{"formula": "trigonal CaLaCu2Pb2", "sg": "P-3m1", "xc": "GGA-PBEsol", "average volume per atom [A^3/atom]": 23.6}
{"formula": "marcasite FeS2", "sg": "Pnnm", "case": "+1.2% strain applied along the [010] axis", "xc": "optB88-vdW", "electron band mass [m_e]": 1.45}